DFT results

Formula & Symmetry & Functional & Remark & Energy relative to the P4/mbm structure [meV/atom] \\
\hline
CsGeI₃ & Pnma & r²SCAN & doubtful & -4.53 \\
Sr2GaSbO6 & I4/m & PBEsol & - & -17.87 \\